Computed values

Formula, Symmetry, Case, Method, Remark, Result
amorphous HfOF2, -, "reaction HfH2* + 2 F* → Hf vacancy + HfH2F2(g) at a top Hf atom (originally bonded to 6 F), 1.39 nm² cell", ωB97M-V//r2SCAN+rVV10, not checked against measurements; one site of one small amorphous model, E_des(etch product) 3.05 eV
4H-silicon carbide, -, "complex formed by a substitutional nitrogen impurity at the carbon site and a substitutional sulfur impurity at the carbon site, 4H polytype, charge +1, on the C site with 4 Si at 1.88 to 1.90 Å and the C site with 4 Si at 1.89 Å, atom: S with 4 Si at 2.16 to 2.48 Å, part of the defect", HSE06 ΔSCF on r2SCAN geometries, "such values missed their lab check, which had only other elements", S 2p core-level binding energy shift relative to substitutional S on the C site in charge state +2 -1.02 eV
w-aluminum nitride, -, "substitutional nickel impurity at the aluminum site, charge -1, spin 1, about Cs symmetry, nucleus: Al with 4 N at 1.83 to 1.91 Å, 3.13 Å from the atom with the most spin, mean of 2 alike", PBEsol on HSE06 geometries, the isotropic part lacks core polarization, ²⁷Al isotropic hyperfine coupling constant -2.13 MHz; b(²⁷Al) = (A∥ − A_iso)/2 0.64 MHz
ferroelectric orthorhombic hafnia, -, "complex formed by a substitutional nitrogen impurity at the oxygen site and a substitutional tantalum impurity at the hafnium site, charge +2, at a 3-fold site of O, C1 symmetry, atom: the defect's N, with 1 O, 1 Ta and 2 Hf as neighbours", r²SCAN, -, "ωE (stiffest axis, all other atoms clamped) 689 cm-1; Einstein-oscillator wavenumber ν̃_E for one atom vibrating along its second-stiffest axis in an otherwise rigid lattice 531 cm-1; single-atom vibrational frequency in the softest direction with all other atoms frozen 452 cm-1"
first transition state in the aqueous cleavage of the Si-O bond of Si(OSiH3)2F-OSiH3 (a cluster model of SiO2) by acetic acid, -, "3 further explicit waters, etchant at 1 mol/L, associative path; at this point: Si-O forms", ωB97M-V/SMD//B3LYP-D4, -, Wiberg bond index of the Si–O bond to the leaving group 0.71; IAO partial charge of the central Si 1.93 e; IAO partial charge of the leaving oxygen atom -1.00 e; Wiberg bond index of the forming Si–O bond 0.24
"indium gallium oxide (amorphous, 1 In per 1 Ga)", -, "36 In atoms, quenched, defect-free, sample ID 8", r²SCAN, not checked against measurements; a learned potential made the glass, standard deviation of per-atom In 1s binding-energy shifts in the initial-state approximation 0.26 eV; most negative In 1s core-level binding-energy shift from the average (initial-state approximation) -0.53 eV; highest initial-state In 1s binding energy minus the mean for the same atoms 0.40 eV
aluminum (Al), "Fm-3m, #225", "Ta randomly substituted for Al, N_defects/N_sites = 12.0/100", PBEsol, -, "electronic density of states at the Fermi energy, N(EF) 0.45 states/(eV atom)"
adsorbate-free cubic-phase TaN(100) with structural distortion, -, "surface Ta atom (bonded to 5 N, and to 2 N of the adsorbate; 0.5 Å below the adsorbate-free surface's top heavy atom) beside intact adsorbed N2, areal coverage of 0.65 per square nanometer", PBEsol ΔSCF on r2SCAN+rVV10 geometries, "its lab check passed, but had no case like this; the thin slab distorts; the surface is metastable, as it has a lower form; the slab is probably too thin, so it may be 0.4 eV off; its calibration, in a metal, may not carry over", Ta 4f7/2 core-level binding energy relative to EF (calibrated against one experimental peak) 23.82 eV
"OH/H-terminated Ge(100)-(2×1) (one of each per dimer, all OH on the same side of the dimer row)", -, "Al atom (in AlCl2; bonded to 2 Cl, and to 2 O of the surface) of the adsorbed product of the step O-H* + AlCl3 → O-AlCl2* + HCl, areal coverage of 0.78 per square nanometer", HSE06 ΔSCF on r2SCAN+rVV10 geometries, "its lab check passed, but had no case like this; its calibration, in a metal, may not carry over; the product may have lower forms", "Al 2p3/2 core ionization energy (relative to the vacuum level of the surface with no adsorbate, calibrated using one experimental peak) 79.01 eV"
bare W(110), -, "band of the C-H stretch of CH bonded to two C and W (the 2nd highest in wavenumber of 3 such; one mode per cell) at the reacting site after the step aniline → NHPh* + H* (aniline dissociates at a bond to H), 1.1 nm² cell", rev-vdW-DF2, such values missed their lab check in r2SCAN+rVV10; the product may have lower forms, wave number (harmonic) 3032 cm-1
reaction AlI3* → AlI2* + I* on Al-terminated θ-CuAl2(001) precovered with 1.1 iPr-amd per nm², -, "1.83 nm² cell, iPr-amd: N,N'-diisopropylacetamidinate", harmonic transition-state theory on rev-vdW-DF2, "this method missed its lab check on clean surfaces' barriers; the surface itself rearranges; the layer rearranges into a higher form than its reference, and a lower one may exist; may be too fast, as any rise to the separated fragments isn't counted", "log10 of the forward rate constant in s⁻¹ at 200 °C 10.2; log10 of the forward rate constant in s⁻¹ at 300 °C 10.6; log10 of the forward rate constant in s⁻¹ at 400 °C 10.9; log10 γ (reaction probability per gas-phase collision with the surface, no blocking by the layer, 300 °C) 0.0"
single In-for-N substitution in the top atomic plane of a TiN(100) slab, -, In displaced from the lattice site after relaxation, BEEF-vdW on rescaled rev-vdW-DF2 geometries, "the same calculation in rev-vdW-DF2 missed its lab check on pure metals; run without spin, though it may be magnetic", "ΔE_sub, N replaced by In, references gaseous InH3 − 3/2 H2 (for In) and gaseous NH3 − 3/2 H2 (for N) 0.22 eV"
adsorbate-free Si(111) (2×2) surface with adatoms and rest atoms, -, "Al atom (in C2H6Al; bonded to 2 C, and to 2 Si of the surface) of reacted AlMe3 (split into C2H6Al (on Si) and CH3 (on Si)), areal coverage of 0.65 per square nanometer", r2SCAN on r2SCAN+rVV10 geometries, the real surface's full reconstruction is left out; other products may be lower, "ground-state partial charge on Al from Bader analysis 2.10 e; net Bader charge of the core-ionized aluminum atom, core-hole charge included 1.42 e; increase in the adsorbate's Bader electron population with the core hole (an overestimate of the charge transfer) 1.21"
"W-doped InGaZnO4 (R3m, 4% of In sites, 4.9×10²⁰ cm⁻³)", -, "Ga and Zn each in their own layers, supercell of neutral dopants, lattice constants from undoped r2SCAN, 3m dopant site, SOC not included", LAK on r2SCAN geometries, "the same calculation in HSE06 missed its lab check; dopant states pin the Fermi level, so the carrier count is an estimate", "m_opt,∥c (undoped host, RBA, matched electron concentration) 0.330 m_0; m_opt,⊥c (undoped host, RBA, matched electron concentration) 0.330 m_0"
MoS2, -, "recoiling S atom, 2H polytype, bonded to 3 Mo, 150-atom cell at 0 K, at r2SCAN+rVV10's lattice, kicked along [-1 0.24 0.76 0.03], 38° from pointing at a bonded neighbour, on a line that passes 0.9 Å from the S atom 3.0 Å ahead, one trajectory after a recoil of 18.8 eV", RPBE on r2SCAN geometries, not checked against measurements, excess energy of the relaxed damaged cell over the undamaged cell 5.84 eV
amorphous indium tin zinc oxide (In:Sn:Zn = 1:1:1 in atomic ratio) with interstitial hydrogen, -, "EF = E_CBM, μ = ½E(H2)", HISS, a learned potential made the glass; not checked against measurements, "site-to-site variation (standard deviation) of ΔHf for the defect with charge +1 0.23 eV; formation energy standard deviation across sites (charge -1, -1 state restricted to the hydride) 0.63 eV"
"indium gallium oxide (amorphous, 2 In per 1 Ga)", -, "O atom (bonded to 3 In and 2 Ga at 2.06 to 2.54 Å), quenched, defect-free, sample ID 3", HSE06 on r2SCAN geometries, such values missed their lab check; a learned potential made the glass, oxygen-17 quadrupolar coupling C_Q -2.56 MHz
complex of Al(C2H5)2Cl with Zn(C2H5)Cl formed when Al(C2H5)Cl2 and Zn(C2H5)2 exchange ligands in the gas phase, -, 2S+1 = 1, ωB97X-D3(BJ), -, Al–Cl distance (bond broken in the reaction) 2.30 Å; aluminum-chlorine bond order from Mayer analysis for the bond that the reaction breaks 0.60; Zn–C distance (bond broken in the reaction) 3.65 Å; zinc-carbon bond order from Mayer analysis for the bond that the reaction breaks 0.00; Al-C bond distance (bond that forms during the reaction) 1.96 Å; Mayer bond order of the Al–C bond formed in the reaction 1.05
SiO2-covered Si(110), -, O atom (bonded to 2 Si at 1.61 to 1.64 Å with an angle of 149°; 2.4 Å from the defect's centre; 0.4 Å into the amorphous SiO2 from the interface) at interstitial H (charge +1; 0.6 Å into the Si from the interface) in a stack, PBEsol ΔSCF on HSE06 geometries, atoms' shifts narrowly missed their lab check; one small model of the interface, "O 1s binding energy shift with respect to the same atom without the defect 0.68 eV; O 1s chemical shift due to initial-state effects, relative to the same atom in the defect-free system 0.73 eV; O 1s chemical shift due to final-state effects, relative to the same atom in the defect-free system -0.05 eV"
"the second transition state in the aqueous cleavage of the Si-Ge bond of SiH2-Ge on an edge of a ten-atom cage cut from silicon and capped with H, as on a (100) face, with Si elsewhere (a cluster model of SiGe) by water", -, "3 further explicit waters, in pure water, direct path with no adduct; at this point: 2 H transfers", B3LYP-D4/C-PCM, -, Si-Ge bond distance (bond to the leaving group) 4.205 Å; magnitude of the imaginary vibrational frequency 1525 cm-1
Ta4N5, "I4/m, #87", "substitutional platinum impurity at the tantalum site, Δμi ≤ 0 and vacancy E_f ≥ 0 as the only bounds on the rich limits, no limits from other compounds", RPBE on r2SCAN geometries, not checked against measurements, heat of solution of bulk platinum at the Ta-rich limit 4.98 eV; heat of solution of bulk platinum at the N-rich limit 3.21 eV
amorphous In-Ga-Zn-O (In:Ga:Zn = 1:4:1), -, "O atom (bonded to 1 Ga and 2 Zn; 3.62 Å from the defect) at interstitial H (charge -1; as H on metal; nearest metals In at 1.8 Å, Ga at 2.2 Å, Ga at 2.5 Å, Ga at 2.7 Å and In at 2.8 Å)", LAK on r2SCAN geometries, such values missed their lab check; a learned potential made the glass; usually not the lowest form at this charge; includes a lasting rearrangement of the glass, oxygen-17 quadrupolar coupling C_Q 3.68 MHz
wurtzite BeO, P63mc, "B on Be's site next to interstitial H, charge 0, Cs symmetry, local vibrational mode: the 2nd highest of 3, a bend or wag of H across its bond to B", r²SCAN, -, mode kinetic energy fraction on the defect H 0.96; vibration angle of the defect's H atom with respect to the c-axis 90 degrees
"dissociation of H from adsorbed SiH2OC(CH3)(CHC(CH3)(O)), leaving SiHOC(CH3)(CHC(CH3)(O))* with H* also adsorbed, at Ir(100)", -, -, rev-vdW-DF2, not checked against measurements, reaction energy for separately adsorbed reactants and products -1.15 eV
baddeleyite (zirconium dioxide), -, "substitutional gold impurity at the zirconium site, M_tot = 1 μ_B at q = +2, M_tot = 0 μ_B at q = +1, metastable state at q = +1", DD-r2SCAN + one-dimensional multiphonon theory with HSE06 coupling, "the host also self-traps holes; from an extrapolated curve; such values missed their lab check badly, and real capture can be far faster", "direct multiphonon-emission cross section for valence-band hole capture at room temperature, q = +1 2.4e-18 cm²"
rutile TiO2 with 2 Ti replaced by Al and 1 oxygen vacancy in a supercell of 8 formula units, -, "lowest arrangement found, (101) film strained 50% of the way to the lattice of SnO2, space group P1", PBEsol, not checked against measurements; the film keeps a shear from its dopants' order, in-plane lattice-mismatch strain via basal parameter a (negative if compressive) 2.43 %; in-plane epitaxial strain applied through c (positive for tension) 4.48 %
rhombohedral YOF, R-3m, "interstitial Ar, in the growth that favours it most, with chemical potentials relative to the elements of 0 eV for Ar", r2SCAN with HSE06 band edges, a lower state may be missing; not converged with the cell's size; not checked against measurements, "E_f(q = -1, EF = E_VBM) 11.07 eV"
rutile GeO2, P42/mnm, "Au on Ge's site, net spin 1 μB at charge 0 and 2 μB at charge -1", HISS, such values missed their lab check, "lattice relaxation energy in charge state 0, starting from the relaxed structure of charge state -1 1.25 eV; HR factor, q = 0, starting at the q = -1 geometry 16; effective phonon energy ħΩ in charge state 0, along the 0/-1 configuration coordinate 72 meV; lattice relaxation energy in charge state -1, starting from the relaxed structure of charge state 0 1.35 eV; HR factor, q = -1, starting at the q = 0 geometry 19; effective phonon energy ħΩ in charge state -1, along the 0/-1 configuration coordinate 68 meV"
Ga on As's site near the interface of Al2O3 on As-terminated GaAs(001), -, "1.5 Å into the GaAs from interface 2, the lower As-terminated (001) face of GaAs against Al2O3, at a site bonded to 1 Al + 1 As + 2 Ga", TASK, one site in one model; the same calculation in HSE06 missed its lab check, "ε(-1/-2) − E_VBM, GaAs 0.83 eV"
an extra Co atom in amorphous La2O3, -, "charge 0, mean over cells' lowest sites", DD-PBE0 on r2SCAN geometries, not checked against measurements; a learned potential made the glass; charge or spin leaves the guest in some cells; the glass settled further in some cells; this method may prefer other sites, solution energy relative to an isolated Co atom -2.42 eV
the gas-phase protolysis Si(CH3)2(N(CH3)2)(OCH3) + CH3OH → Si(CH3)(N(CH3)2)(OCH3)2 + CH4, -, -, ωB97M-V//ωB97X-D3(BJ), this method missed its lab check on activation energies, ΔH‡(298 K) relative to separated reactants on the singlet surface 161.4 kJ mol⁻¹
gaseous Hf(NMe2), -, name: (dimethylamido)hafnium, binary-encounter-Bethe (BEB) theory on G0W0 levels//ωB97X-D3(BJ), not checked against measurements, total cross section for ionization by electron impact at 50 eV 15.8 Å²; total cross section for ionization by electron impact at 70 eV 15.8 Å²; total cross section for ionization by electron impact at 100 eV 14.8 Å²; total cross section for ionization by electron impact at 200 eV 11.2 Å²; total cross section for ionization by electron impact at 500 eV 6.40 Å²; total cross section for ionization by electron impact at 1000 eV 3.84 Å²